## orthorhombic ordered Hf₀.₅Ti₀.₅Au₄Zn₃ [Cmmm]
r2SCAN meta-GGA results
avg. distance from Hf to its 12 NNs: 2.932 Å

## Hf3TiZn [Cmcm]
r2SCAN meta-GGA results
avg. distance from Hf to its 12 NNs: 3.046 Å

## orthorhombic Ti₂HfZr₃Ge₂P [Amm2]
r2SCAN meta-GGA results
avg. distance from Hf to its 12 NNs: 2.960 Å